DFT results

According to r2SCAN meta-GGA, ScFeSi2 [Cmce] has a Sc 3d orbital occupancy per atom of 2.1, a normalized first moment of the occupied Sc 3d projected density of states about EF of -2.40 eV, a Fe 3d orbital occupancy per atom of 7.0, a normalized first moment of the occupied Fe 3d projected density of states about EF of -2.36 eV, a Si 3p orbital occupancy per atom of 2.9 and a normalized first moment of the occupied Si 3p projected density of states about EF of -3.85 eV. At the r2SCAN meta-GGA level, Ba2Rh3Ir2B4 [Fmmm] shows a Ba 5p orbital occupancy per atom of 5.9, a normalized first moment of the occupied Ba 5p projected density of states about EF of -13.01 eV, a Rh 4d orbital occupancy per atom of 8.3, a normalized first moment of the occupied Rh 4d projected density of states about EF of -2.58 eV, an Ir 5d orbital occupancy per atom of 7.9 and a normalized first moment of the occupied Ir 5d projected density of states about EF of -3.55 eV.